DFT results

Bi2MgAlO6 [P21/c, no. 14]
functional: r²SCAN
Al–O nearest-neighbor distance: 1.91 Å
Mg–O nearest-neighbor distance: 2.07 Å
Bi–O nearest-neighbor distance: 2.24 Å

BiScTaO6 [P42nm, no. 102]
functional: r²SCAN
plasma frequency ω_p: 2.04 eV
v_F,rms: 3.30 ×10⁵ m/s
product of electrical resistivity ρ and carrier mean free path λ: 39.2 ×10⁻¹⁶ Ω m²
lowest free-carrier plasma energy: 1.11 eV
largest intraband plasma frequency: 2.37 eV
ρλ product along the best axis: 28.9 ×10⁻¹⁶ Ω m²